Sc4PAsBi2 in P2/m, -1% biaxial strain in the (010) plane by DFT (PBEsol) -> V/N 22.1 Å³/atom
Co2FeAl in Fm-3m by DFT (r2SCAN) -> net magnetization 1.25 Bohr magnetons per atom; vs experimental value: saturation moment per atom = 1.3 μB (Heusler, polycrystal, 4.2 K, SQUID magnetometry)
PdRhTaZn in I-4m2 by BLYP -> average DOS within approximately ±0.2 eV of the Fermi level 0.474 states/eV per atom, ⟨vF⟩ 2.382 10⁵ m/s
ordered In0.6Sc0.4N in C2/m by DFT (PBEsol) -> V/N 12.0 Å³/atom